{"compound": "B₃Al₂Sb₅", "space_group": "C2", "method": "r2SCAN meta-GGA", "hole mass (harmonic mean over directions) [m_e]": 0.186}
{"compound": "SnBiSbTe₄", "system": "2D sheet, in-plane uniaxial ε = +2%, ⊥ shortest lattice translation", "method": "DFT-LDA", "ionization potential [eV]": 5.32}
{"compound": "Sr₂ZrTiO₆", "space_group": "I4/m", "method": "DFT (PBE)", "calculated band gap [eV]": 2.60}
{"compound": "KBaI₃", "space_group": "P4/mbm", "method": "PBE+D3", "calculated band gap [eV]": 3.31}
{"compound": "Ge₂SSe", "system": "2D sheet, isotropic in-plane strain of +0.5%", "method": "DFT (PBE)", "remark": "doubtful: it relaxed to a cell whose proportions differ from the given one's by over 8%", "ionization potential [eV]": 4.69}
{"compound": "MgZnO₂", "space_group": "R3̄m", "method": "DFT (PBEsol)", "energy relative to the Pm structure [meV/atom]": -1.70}
{"compound": "Ru₃Pt", "space_group": "Pmm2", "method": "DFT-LDA", "density of states within about 0.2 eV of the Fermi level [states/eV per atom]": 1.065, "mean Fermi velocity [10⁵ m/s]": 3.902}
{"compound": "TiSi₂O₆", "space_group": "C2", "method": "DFT (PBE)", "lattice constant a [Å]": 9.478, "lattice constant b [Å]": 5.058, "lattice constant c [Å]": 5.774, "density [g/cm³]": 2.401, "mean distance to the nearest neighbour [Å]": 1.653, "β of the conventional cell [°]": 91.15}